{"formula": "YSc4N5", "sg": "I4/m", "case": "(001) surface, 6.8 Å film", "xc": "DFT (r2SCAN)", "calculated VBM–CBM gap [eV]": 0.63}
{"formula": "rutile GeO2", "sg": "P42/mnm", "case": "(101) surface, 9.7 Å film", "xc": "HSE06@PBE", "calculated VBM–CBM gap [eV]": 3.41, "expt.": "bulk GeO2 (rutile, P42/mnm): band gap 4.68 eV"}
{"formula": "In3AlCo2Mn2", "sg": "Fmmm", "xc": "DFT-PBE", "calculated VBM–CBM gap [eV]": 0.00}
{"formula": "CuIr", "sg": "P-6m2", "xc": "DFT-PBEsol", "calculated VBM–CBM gap [eV]": 0.00}
{"formula": "Zn4S3Se", "sg": "Pmm2", "xc": "DFT-PBEsol", "calculated VBM–CBM gap [eV]": 1.73}
{"formula": "B6N3Sb2P", "sg": "P31m", "xc": "r2SCAN+SOC", "calculated VBM–CBM gap [eV]": 0.00}
{"formula": "Bi4Sb2STe8", "sg": "C2/m", "case": "atomically thin sheet, 1 layer", "xc": "rVV10", "calculated VBM–CBM gap [eV]": 0.70}
{"formula": "Mo3RbTe3(0001) surface", "sg": "P6_3/m", "case": "9.1 Å film", "xc": "DFT-PBE", "calculated VBM–CBM gap [eV]": 0.19}